Crystal  Symmetry  System  Functional  Remark  Result  measured
Pt3Au6ZnHg2  Cmm2  under biaxial strain of +1% in the (100) plane  GGA-PBEsol  without LO-TO splitting  highest Γ-point phonon frequency 165 cm⁻¹  -
Li2BiSbSe4  P2/m  -  r²SCAN  without LO-TO splitting  highest Γ-point phonon frequency 234 cm⁻¹  -
Na2PdF6  P-3m1  at p = 5 GPa  GGA-PBEsol  -  static dielectric constant 11  -
AlB3N4  P-4m2  -  DD-RSH-CAM  -  calculated E_g^dir 5.705 eV  -
Ge2BiSbTe5  Cm  -  DFT-LDA  -  calculated band-gap energy 0.0 eV  -
K2Li2SeTe  P4mm  -  TPSSh  -  calculated band-gap energy 3.2 eV  -
KMg4P3  R-3m  -  r²SCAN  without LO-TO splitting  highest Γ-point phonon frequency 408 cm⁻¹  -
CaTeF6  Fm-3m  -  r²SCAN  -  direction-averaged hole mass m_h (harmonic mean) 1.404 m₀  -
K2MgSnTe4  I-42m  -  GGA-PBEsol  without LO-TO splitting  highest Γ-point phonon frequency 246 cm⁻¹  -
Al4N3P  Pmm2  -  HSE  -  Voigt–Reuss–Hill shear modulus 95.66 GPa; Hill-averaged Young's modulus 240.0 GPa; Poisson's ratio (Voigt–Reuss–Hill average) 0.254; Vickers hardness (empirical model) 14.44 GPa; polycrystalline P-wave velocity 9.770 km s⁻¹; transverse elastic wave velocity in the polycrystal 5.607 km s⁻¹  -
CdAgZn  P-6m2  -  PET-MAD-S 1.6 (machine-learned potential)  -  C44 12.11 GPa; Poisson's ratio (Voigt–Reuss–Hill average) 0.369; polycrystalline P-wave velocity 3.472 km s⁻¹; transverse elastic wave velocity in the polycrystal 1.584 km s⁻¹; Debye temperature from elastic constants 204.8 K  -
Mn3GaN  P4/mmm  -  HSE12s  not the ground state  magnetic moment 0.0 μB per atom  -
NbIr5Al4  P4/mmm  -  GGA-PBEsol  without LO-TO splitting  highest Γ-point phonon frequency 447 cm⁻¹  -
Ca2Zn3  Immm  -  r²SCAN  -  ρ(300 K) 19 micro-ohm cm  -
LiCd2GaSe4  I-4  -  PET-OMat-S (machine-learned potential)  -  Voigt–Reuss–Hill shear modulus 16.85 GPa; Hill-averaged Young's modulus 44.26 GPa; C11 54.07 GPa; C12 33.82 GPa; C13 31.59 GPa; C33 53.79 GPa  -
NbTi2RuN4  P3m1  -  PET-MAD-S 1.6 (machine-learned potential)  -  bulk elastic modulus 261 GPa  -
VRu2Zn  P4/mmm  uniaxial strain ∥ [110]: -1.5%, transverse dimensions constant  HSE  -  lowest optical-branch frequency at the BZ center (negative for an imaginary mode) 93.81 cm⁻¹  -
MgCd5Te6  C222  -  GGA-PBEsol  without LO-TO splitting  highest Γ-point phonon frequency 248 cm⁻¹  -
PrNiB2  Amm2  cell parameters taken from PrNiC2  GGA-PBEsol  without LO-TO splitting  highest Γ-point phonon frequency 1097 cm⁻¹  -
Pt5Sn  C2/m  -  r2SCAN-L  -  mean density of states in a window of roughly ±0.4 eV centred on E_F 0.805 states/eV per atom  -
CsMgCuSe2  Cmme  -  DD-RSH-CAM  -  calculated E_g^dir 4.494 eV  -
MgCdZn2S4  I-42m  on the lattice of MgCdZn2Se4  DD-RSH-CAM  -  calculated band-gap energy 3.2 eV  -
MgZnS2  R3m  -  r2SCAN+rVV10  -  ΔH_f -1.3 eV/atom  -
Cd3Hg2Se4Te  Cm  -  r²SCAN  -  mean Hg–neighbor distance (4 nearest neighbors) 2.718 Å  -
LaCuP  I4_1md  cell parameters taken from LaRhP  r2SCAN+SOC  -  mean density of states in a window of roughly ±0.2 eV centred on E_F 0.627 states/eV per atom  -
CoNi3Cu8  P-3m1  -  GGA-PBEsol  -  magnetic moment 0.2 μB per atom  -
MgTi3C  Pm-3m  -  DFT-LDA  -  Poisson's ratio (Voigt–Reuss–Hill average) 0.211; polycrystalline P-wave velocity 8.428 km s⁻¹; transverse elastic wave velocity in the polycrystal 5.099 km s⁻¹; Debye temperature from elastic constants 686.1 K  -
LaPt4Ag  P-6m2  -  GGA-PBEsol  -  mean density of states in a window of roughly ±0.2 eV centred on E_F 0.708 states/eV per atom; Voigt–Reuss–Hill shear modulus 69.58 GPa; Hill-averaged Young's modulus 184.9 GPa; C11 276.9 GPa; C12 134.9 GPa; C13 122.9 GPa  -
MgZrZn2  Amm2  -  PET-OMAD-S (machine-learned potential)  -  Voigt–Reuss–Hill shear modulus 30.09 GPa; Hill-averaged Young's modulus 79.65 GPa; Poisson's ratio (Voigt–Reuss–Hill average) 0.324; polycrystalline P-wave velocity 4.458 km s⁻¹; transverse elastic wave velocity in the polycrystal 2.277 km s⁻¹; Debye temperature from elastic constants 291.9 K  -
B5Bi2As2Sb  R3m  -  B1WC  -  calculated band-gap energy 1.1 eV  -
GaTe  R-3m  -  HSE06+D3(BJ)  -  calculated band-gap energy 0.5 eV  GaTe (monoclinic, C2/m): band gap 1.7 eV
BaMgAl2Si  Imm2  -  HSE  -  mean density of states in a window of roughly ±0.2 eV centred on E_F 0.203 states/eV per atom  -